DFT results

formula  space group  case  theory  remark  result
tin zirconium oxide (SnZrO3)  R-3  two-dimensional crystal, 2-layer stack  rVV10  -  directional harmonic mean hole mass ⟨1/m_h*⟩⁻¹ 0.782 mₑ
Cu2 Ge1 S2 Te1  Imm2  -  PBEsol+U  -  directional harmonic mean hole mass ⟨1/m_h*⟩⁻¹ 0.238 mₑ
At2 Cd1  P-3m1  -  TPSS  -  directional harmonic mean hole mass ⟨1/m_h*⟩⁻¹ 0.558 mₑ
Zn4As5P3  P1  -  DFT (r2SCAN)  -  directional harmonic mean hole mass ⟨1/m_h*⟩⁻¹ 0.651 mₑ; median optical transition energy 4.343 eV; energy relative to the composition-weighted average of ZnP2 and ZnAs2 in their Pna21 forms 18.61 meV atom⁻¹
Tl4Ga4S6TeSe  Cm  -  DFT (PBEsol)  doubtful  directional harmonic mean hole mass ⟨1/m_h*⟩⁻¹ 1.438 mₑ
titanium orthosilicate  P63mc  -  DFT (r2SCAN)  doubtful  directional harmonic mean hole mass ⟨1/m_h*⟩⁻¹ 1.875 mₑ
barium strontium niobium oxide (Ba3Sr2Nb4O15)  P3m1  -  DFT (r2SCAN)  -  directional harmonic mean hole mass ⟨1/m_h*⟩⁻¹ 1.549 mₑ
H4 Hf1 S4 Zr1  C2/m  -  DFT (LDA)  doubtful  directional harmonic mean hole mass ⟨1/m_h*⟩⁻¹ 0.341 mₑ
ZnIn2Se3S  Cm  -  hybrid DFT (HSE06)  -  directional harmonic mean hole mass ⟨1/m_h*⟩⁻¹ 0.388 mₑ; energy relative to the composition-weighted average of ZnIn2Se4 and ZnIn2S4 in their P-42m forms 2.829 meV atom⁻¹
LiBa3SrBi3O12  R-3m  -  DFT (PBEsol)  doubtful  directional harmonic mean hole mass ⟨1/m_h*⟩⁻¹ 1.156 mₑ
CsPdO6I  P312  -  HSE12+SOC  doubtful  directional harmonic mean hole mass ⟨1/m_h*⟩⁻¹ 2.755 mₑ
KTl2AgH4  Imm2  -  DFT (r2SCAN)  -  directional harmonic mean hole mass ⟨1/m_h*⟩⁻¹ 0.475 mₑ; median optical transition energy 3.790 eV
Cs2AgAuF6  I4/mmm  -  hybrid DFT (HSE06)  -  directional harmonic mean hole mass ⟨1/m_h*⟩⁻¹ 1.583 mₑ
Ag1 Br4 H2 Rb1  I222  -  TPSS  doubtful  directional harmonic mean hole mass ⟨1/m_h*⟩⁻¹ 2.208 mₑ
Li3Al2GaO6  C2/m  -  DFT (LDA)  -  directional harmonic mean hole mass ⟨1/m_h*⟩⁻¹ 1.331 mₑ
Pb2Sn2Te3Se  Cm  -  r2SCAN+rVV10  -  directional harmonic mean hole mass ⟨1/m_h*⟩⁻¹ 0.210 mₑ
cesium hexachloroplumbate(IV)  P-3m1  -  DFT (LDA)  doubtful  directional harmonic mean hole mass ⟨1/m_h*⟩⁻¹ 2.973 mₑ
Ba2HfZr2O8  C2/m  -  OFR2  doubtful  directional harmonic mean hole mass ⟨1/m_h*⟩⁻¹ 2.657 mₑ
potassium platinum telluride (K2PtTe2)  Immm  -  MS-PBEl  -  directional harmonic mean hole mass ⟨1/m_h*⟩⁻¹ 1.466 mₑ
indium selenide (InSe3)  P1  -  r2SCAN+D3(BJ)  doubtful  directional harmonic mean hole mass ⟨1/m_h*⟩⁻¹ 0.940 mₑ
Cs2 K1 Rb1 Se5 Te1  Cm  -  optPBE-vdW  -  directional harmonic mean hole mass ⟨1/m_h*⟩⁻¹ 1.749 mₑ; energy relative to the composition-weighted average of Cs2KRbTe6 and Cs2KRbSe6 in their Cm forms -24.68 meV atom⁻¹
BaSbSe2F  P21/c  sheet, 2 layers  r2SCAN+D3(BJ)  doubtful  directional harmonic mean hole mass ⟨1/m_h*⟩⁻¹ 1.486 mₑ
Hf1 S4 Se2 Ti1 Zr1  Cm  -  r2SCAN+D3(BJ)  -  directional harmonic mean hole mass ⟨1/m_h*⟩⁻¹ 0.298 mₑ; energy relative to the composition-weighted average of Hf2TiS4Se2 and Zr2TiS4Se2 in their Cm forms -0.826 meV atom⁻¹
Rb3KC4O4  Amm2  -  DFT (r2SCAN)  doubtful  directional harmonic mean hole mass ⟨1/m_h*⟩⁻¹ 2.723 mₑ
beryllium cadmium telluride (Be4CdTe5)  I-4m2  -  DFT (r2SCAN)  -  directional harmonic mean hole mass ⟨1/m_h*⟩⁻¹ 0.343 mₑ
Cl1 Cu1 In2 Se3  Cm  -  TM  doubtful  directional harmonic mean hole mass ⟨1/m_h*⟩⁻¹ 1.108 mₑ
hafnium zirconium sulfide (HfZr3S8)  P2/m  two-dimensional crystal, 1L  DFT (PBEsol)  -  directional harmonic mean hole mass ⟨1/m_h*⟩⁻¹ 0.245 mₑ
zinc manganese niobium oxide (Zn2MnNbO6)  P1  -  DFT (PBEsol)  -  directional harmonic mean hole mass ⟨1/m_h*⟩⁻¹ 1.337 mₑ; G_Hill 68.97 GPa; Young's modulus E in the Hill approximation 181.4 GPa; maximum site-projected spin moment 3.231 μB; Poisson's ratio (Voigt–Reuss–Hill average) 0.315; longitudinal sound velocity v_l (polycrystalline) 6.593 km/s
Al3Ga3S6TeSe2  Cm  -  DFT (PBEsol)  -  directional harmonic mean hole mass ⟨1/m_h*⟩⁻¹ 0.709 mₑ; energy relative to the composition-weighted average of AlGaS2Se and AlGaS2Te in their Cm forms 1.26 meV atom⁻¹
calcium magnesium fluoride (CaMgF4)  P4/mmm  -  HLE16  -  directional harmonic mean hole mass ⟨1/m_h*⟩⁻¹ 2.420 mₑ
cesium gold sulfide (CsAuS2)  P4/mbm  -  DFT (LDA)  -  directional harmonic mean hole mass ⟨1/m_h*⟩⁻¹ 0.910 mₑ; G_Hill 15.25 GPa; Young's modulus E in the Hill approximation 39.72 GPa; stiffness matrix element C11 43.57 GPa; stiffness matrix element C12 20.95 GPa; stiffness matrix element C13 19.34 GPa
magnesium zirconium titanium oxide (Mg4ZrTiO8)  P-1  -  DFT (PBEsol)  -  directional harmonic mean hole mass ⟨1/m_h*⟩⁻¹ 0.893 mₑ; energy relative to the composition-weighted average of Mg2ZrO4 and Mg2TiO4 in their C2/m forms 7.439 meV atom⁻¹